Calculated properties

According to DFT-r2SCAN, monoclinic LiScGe2O6 (space group P2_1/c) has a nearest-neighbour bond length d(Ge–O) of 1.72 Å, a nearest-neighbour bond length d(Sc–O) of 1.99 Å and a nearest-neighbour bond length d(Li–O) of 2.02 Å. According to r²SCAN+rVV10, monoclinic K2LaInBr6 (space group P2_1/c) has a nearest-neighbour bond length d(La–Br) of 2.93 Å, a nearest-neighbour bond length d(In–Br) of 3.20 Å and a nearest-neighbour bond length d(K–Br) of 3.26 Å. According to r²SCAN+rVV10, monoclinic LiAcSnSe3 (space group P2_1/m) has a nearest-neighbour bond length d(Li–Se) of 2.56 Å, a nearest-neighbour bond length d(Sn–Se) of 2.80 Å and a nearest-neighbour bond length d(Ac–Se) of 3.15 Å. According to r²SCAN+U, triclinic Li3Co3(PO4)4 (space group P1) has a nearest-neighbour bond length d(P–O) of 1.47 Å, a nearest-neighbour bond length d(Li–O) of 1.82 Å and a nearest-neighbour bond length d(Co–O) of 1.85 Å. According to r²SCAN+rVV10, monoclinic PoSeS (space group P2_1/m) has a nearest-neighbour bond length d(Po–S) of 2.72 Å and a nearest-neighbour bond length d(Po–Se) of 2.86 Å. At the r²SCAN+rVV10 level, monoclinic C10H8I2N2Pd (space group C2/c) shows a nearest-neighbour bond length d(H–C) of 1.08 Å, a nearest-neighbour bond length d(N–C) of 1.34 Å, a nearest-neighbour bond length d(N–Pd) of 2.07 Å and a nearest-neighbour bond length d(Pd–I) of 2.60 Å. According to DFT-r2SCAN, tetragonal WFeRh2 (space group P4/mmm) has a nearest-neighbour bond length d(Fe–Rh) of 2.68 Å and a nearest-neighbour bond length d(W–Rh) of 2.68 Å. According to DFT-r2SCAN, monoclinic CsNd(SeO3)2 (space group C2/c) has a nearest-neighbour bond length d(Se–O) of 1.69 Å, a nearest-neighbour bond length d(Nd–O) of 2.44 Å and a nearest-neighbour bond length d(Cs–O) of 2.95 Å. According to DFT-r2SCAN, orthorhombic ordered IrSn0.5Ge0.5 (space group Pmmn) has a nearest-neighbour bond length d(Ir–Ge) of 2.48 Å and a nearest-neighbour bond length d(Ir–Sn) of 2.75 Å. At the DFT-r2SCAN level, ThAuSi (space group P-6m2) shows a nearest-neighbour bond length d(Au–Si) of 2.47 Å and a nearest-neighbour bond length d(Th–Au) of 3.25 Å. At the DFT-r2SCAN level, orthorhombic La2Pt5Ga3 (space group Ibam) shows a nearest-neighbour bond length d(Pt–Ga) of 2.45 Å and a nearest-neighbour bond length d(La–Pt) of 3.16 Å. According to DFT-r2SCAN, WMo2Al (space group P42/mmc) has a distance between nearest molybdenum atoms of 2.46 Å, a distance between nearest tungsten atoms of 2.50 Å and a nearest-neighbour bond length d(Mo–Al) of 2.76 Å.